He + F system (two neutral atoms in free space), b = 0 trajectory on the lowest electronic state found, as a function of relative translational energy by scalar-relativistic MP2 (remark: not checked against measurements) => minimum internuclear distance at a collision energy of 1000 eV 0.1308 Å, minimum internuclear distance at a collision energy of 3000 eV 0.0605 Å
O vacancy in amorphous In–Ga–Zn–O with a cation ratio In:Ga:Zn of 1:1:2, site-averaged (4 sites), O site coordinated by 2 In + 2 Zn, E_F = E_CBM, reference ½O2 by HSE (remark: a learned potential made the glass; not checked against measurements; some of its traps are shallow in r2SCAN, and may ionise in a larger cell) => defect formation energy, q = 0 3.22 eV
amorphous In-Ga-Zn oxide (In:Ga:Zn = 3:2:1), O atom (of a hydroxyl; neighbours Ga at 2.05 Å (which has 6 O), In at 2.26 Å (5 O), In at 2.54 Å (5 O); H at 0.984 Å; 0.98 Å from the defect) at interstitial H (charge +1; as a hydroxyl; nearest metals Ga at 2.4 Å, In at 2.6 Å, Zn at 2.6 Å, Ga at 2.8 Å and In at 3.1 Å) by LAK on r2SCAN geometries (remark: such values missed their lab check; a learned potential made the glass) => C_Q (e²qQ/h) of ¹⁷O -5.52 MHz, η_Q 0.53
solid C3H6F5NOSi (SMILES C[N+]1(C)O[Si-]1(F)(F)C(F)(F)F), molecular crystal, space group Pnma, 4 formula units per primitive cell by r2SCAN-D4//rev-vdW-DF2 (remark: the same calculation in rev-vdW-DF2 missed its lab check on differences between like compounds; the molecule's bonding changes as it leaves the crystal) => electronic sublimation energy (no vibrational corrections) 71.4 kJ mol⁻¹, Δ_subH at 298 K 66.2 kJ mol⁻¹, DFT-D4 dispersion term in the electronic sublimation energy 29.6 kJ mol⁻¹
dissociation of adsorbed C2H2 into adsorbed CHC and H on the Al/Rh-terminated RhAl(110) surface by r2SCAN+rVV10//rev-vdW-DF2 (remark: the same calculation in rev-vdW-DF2 missed its lab check) => activation barrier relative to the adsorbed reactant 1.56 eV, energy of the activated complex relative to the reactant in the gas phase -1.11 eV
wurtzite aluminium nitride, substitutional C impurity at the Al site, charge 0, spin 1/2, about Cs symmetry, nucleus: Al with 4 N at 1.87 to 1.94 Å, 2.76 Å from the atom with the most spin, mean of 2 alike by PBEsol on HSE06 geometries => N↑ − N↓ in the atom's Voronoi cell 0.012 electrons
low-density a-InGaZnO4 (ρ = 4.75 g/cm³), O atom (bonded to 1 In and 2 Zn; 3.10 Å from the defect) at an O vacancy holding one H (charge -1; as H on metal; the missing O was bonded to 2 In and 1 Zn; nearest metals In at 1.4 Å, In at 2.4 Å, Zn at 2.6 Å, Ga at 3.1 Å and In at 3.7 Å) by r²SCAN (remark: such values missed their lab check; a learned potential made the glass; metals trap two of the electrons, and in HSE06 such forms are almost never as stable as charge +1) => C_Q (e²qQ/h) of ¹⁷O 4.80 MHz, η_Q 0.53
wurtzite gallium mononitride (P63mc, No. 186), substitutional F impurity at the N site, lowest formation energy configuration for each q by DD-r2SCAN (remark: not checked against measurements) => P_min (q = 0), lowest principal value of the elastic dipole tensor P_ij (P > 0 for expansion) -1.5 eV, median of the three elastic dipole tensor eigenvalues for the defect with charge 0 (positive when the crystal tends to expand) 9.1 eV, elastic dipole tensor, max. principal value (q = 0, > 0 for expansion) 13.5 eV
β-trisilicon tetranitride, substitutional Zn impurity at the Si site, spin magnetic moments of 1 and 2 μB in charge states +1 and 0, respectively by HISS (remark: the spin is unsure; a lower electronic state was found; such values missed their lab check) => classical (Franck-Condon) emission energy for radiative electron capture at charge +1 1.77 eV, E_opt (vertical), hole photoionization to the valence band from charge +1 4.85 eV
CH2C adsorbed on the Si-terminated (10-11) surface of hexagonal MoSi2 by r2SCAN+rVV10//rev-vdW-DF2 (remark: the same calculation in rev-vdW-DF2 missed its lab check) => reaction energy of formation from gaseous CH4 and gaseous H2 2.15 eV
peroxo species hosting self-trapped holes (charge state +2) in amorphous In-Ga-Zn-O (cation composition 4:1:1), on atoms within a few Å of an O site at the top of the valence band, originally bonded to Ga at 1.83 Å, Zn at 1.94 Å, Zn at 2.10 Å, In at 2.17 Å by r²SCAN (remark: a learned potential made the glass; not checked against measurements, and a related check on crystals missed; a single hole may be bound too weakly; one site in one model; includes a lasting rearrangement of the glass; a lower form of another sort isn't counted; the holes would rather be in the valence band) => U_eff -0.60 eV
Ga2O3 in the amorphous state, Ga atom (neighbours O at 1.82, 1.85, 1.88 and 1.88 Å; nearest metal Ga at 2.87 Å; 4.81 Å from the defect) at interstitial H (charge 0; as a hydroxyl; nearest metals Ga at 2.1 Å, Ga at 2.4 Å, Ga at 2.6 Å, Ga at 2.9 Å and Ga at 3.4 Å) by HSE06 on r2SCAN geometries (remark: a learned potential made the glass; this form is never the stable one in HSE06) => s-like net spin within the atom's PAW radius 0.002 electrons, l = 1 projected spin population in the atom's PAW augmentation sphere 0.003 electrons, spin-up minus spin-down d occupation in the atom's PAW sphere 0.002 electrons
gas-phase reaction AlH2(CH3) → AlH2 + CH3 by rev-vdW-DF2//PBE0-D3(BJ) (remark: not checked against measurements) => Δ_rH(298 K) 328.8 kJ mol⁻¹
hexagonal beryllium monoxide (P63mc, No. 186), I_2 stacking fault on (0001), ε_∥ = −2% (biaxial, in-plane, tension positive), repeat distance 48 Å by r²SCAN (remark: not checked against measurements) => calculated BGN 0.312 eV, valence band maximum relative to that of the perfect crystal 0.048 eV, conduction-band-edge shift with respect to the defect-free crystal, ΔE_CBM -0.264 eV
Mn guest atoms at the symmetric (11-21)[1-100] tilt boundary of hcp Ru, substitutional solute on the Ru site, 4.77 atoms nm⁻² by LDA + Landauer transport (remark: the same calculation in r2SCAN missed its lab check on pure metals' clean boundaries; the functionals differ widely on the added resistance; what a magnetic solute adds depends strongly on the functional; may not be converged) => spin-up channel area-specific resistance 0.849 fΩ m², spin-resolved specific resistance (spin down) 0.990 fΩ m²
chromium ad-atom on a free-standing single sheet of hexagonal BN by r2SCAN+rVV10 (remark: a further charge may be stable) => most stable charge state for E_F at midgap 0.00 e